First-principles data

[r2SCAN ΔSCF on r2SCAN+rVV10 geometries] amorphous Al₂O₃ with 7.2 OH groups/nm², Cl atom (no bond to the surface; accepting 3 H bonds from O) of reacted SiMeCl3 (split into CH3Cl2Si (on O) and Cl (with no bond to the surface)), surface concentration Γ = 0.90 nm⁻² (remark: not checked against measurements; one small patch, and a learned potential made the glass; the surface is metastable, as it has a lower form; other products may be lower): core-level Cl 2p3/2 binding-energy shift (relative to Cl bonded to Si in gaseous SiMeCl3) = -3.17 eV, initial-state part of the Cl 2p3/2 shift (relative to Cl bonded to Si in gaseous SiMeCl3) = -2.01 eV, final-state (screening) part of the Cl 2p3/2 shift (relative to Cl bonded to Si in gaseous SiMeCl3) = -1.16 eV
[r2SCAN + Landauer transport] Σ11 (77-1)/(-5-57)[1-10] asymmetric tilt grain boundary in fcc Ir (remark: this method missed its lab check; may not be converged): specific resistance = 0.556 fΩ m², ⟨R⟩ for electrons impinging from the (771̄) grain = 53.2 %, ⟨R⟩ for electrons impinging from the (5̄5̄7) grain = 51.2 %, specific Landauer conductance (per unit area) = 0.9378 ×10¹⁵ S/m²
[r2SCAN with HSE06 band edges + a polaron self-interaction correction] α-quartz silicon(IV) oxide, substitutional Zn on the Si site (Zn_Si), at the chemical-potential limit giving the lowest formation energy, Δμ(Zn) = -2.3 eV, Δμ(Si) = -6.86 eV (elemental references) (remark: not converged with the cell's size; not checked against measurements): formation energy in the -1 charge state with the Fermi level at the valence band maximum = 6.63 eV, formation energy with the Fermi level at midgap = 2.73 eV
[RPBE ΔSCF on r2SCAN+rVV10 geometries] clean TiN(100), Si atom (bonded to 2 H, and to Ti of the surface) of intact adsorbed SiH2I2, surface concentration Γ = 0.86 nm⁻² (remark: not checked against measurements; partly dissociated, with a bond stretched by over 18%): chemical shift of the silicon 2p3/2 binding energy relative to Si with 2 H and 2 I neighbours in SiH₂I₂ vapour, with the surface's pre-adsorption work function added = -5.46 eV
[HSE06] 4H-carborundum (P6₃mc, no. 186), B–N complex (B_C–N_C), 4H polytype, charge +1, spin 1/2, on the hexagonal site of C and the quasi-cubic site of C, about C1 symmetry, nucleus: B with 4 Si at 1.92 to 2.00 Å, part of the defect and with the most spin (remark: in a test radical the isotropic part was over 25% off the all-electron value): ¹¹B Fermi contact term A_iso = 8.26 MHz, A_dip(¹¹B) (A∥ = A_iso + 2A_dip) = 23.1 MHz
[LAK] Ni₂TaTe₂ (Pnma, no. 62), r2SCAN-optimized geometry with lattice parameters b < a < c (remark: without dispersion, so weakly bound layers or chains may lie too far apart): average carrier speed at the Fermi level = 3.94 ×10⁵ m/s
[optB88-vdW//rev-vdW-DF2] decomposition of chemisorbed or physisorbed AlH(CH₃)Cl to surface-bound Al(CH₃)Cl and H on Al/Ir-terminated IrAl(110) (remark: the same calculation in rev-vdW-DF2 missed its lab check; a bond is so stretched that an adsorbate may be little more than its pieces; no saddle was found on the path): barrier along the proposed path, relative to the adsorbed reactant = 0.23 eV
[harmonic transition-state theory on RPBE//rev-vdW-DF2] formation of Mo(NH₃)* and (CH₃)₃CN* from Mo((CH₃)₃CN)(NH₃)* on the Mo/N-terminated (001) facet of β-phase Mo₂N (remark: the program warned about an electronic state; the barrier may be too low, as DFT didn't follow the whole path): log10(k_1/s⁻¹), forward step, T = 200 °C = 6.6, log10(k_1/s⁻¹), forward step, T = 300 °C = 7.9, log10(k_1/s⁻¹), forward step, T = 400 °C = 8.8, log10 of the reverse reaction rate per site in s⁻¹ at unit coverages and 300 °C = 8.8